* PtPdGe2 in P21, monoclinic: GGA-PBE calculated band gap Eg 0.00 eV
* W2AuAl5 in P4/mmm, tetragonal, +1.5% biaxial strain in the (001) plane, other dimensions held: optB88-vdW (remark: doubtful) electronic DOS in a window of about ±0.2 eV centered on the Fermi energy 0.191 states/eV per atom
* Sc2Ge2Se5, sheet, -1% biaxial strain in its plane: GGA-PBE electron affinity χ 4.74 eV
* Ga5AlN6 in Cm, monoclinic, +2.4% biaxial strain in the (001) plane: GGA-PBE conduction-band effective mass 0.17 m_e